Simulation summary

DFT-r2SCAN predicts that Ag2CdSiSTe3 [Cm] has a hole mass (harmonic mean over directions) of 0.535 m_e.